DFT results

formula  symmetry  method  calculated TASK band gap indirectness (E_dir − E_g) [eV]
K2NiF4-type Cs2CdCl4  -  TASK  0.40
SrSeCl  C2/m, #12  TASK  0.00
LuOF  F-43m  TASK  0.15
HfNF  Pbcm  TASK  0.30
RbIn3Br4  P-1, #2  TASK  0.05
CsLiWO4  I-4  TASK  0.05
3R-CuAlO2  -  TASK  0.61
ZnIn2Ga2O7  P63mc, #186  TASK  0.00
CsMgCl3  P63/mmc, #194  TASK  0.00
OsPS  P21/c  TASK  0.41
CdSn2Cl6  R-3m, #166  TASK  0.14
Na2SnCl6  P-31m  TASK  0.02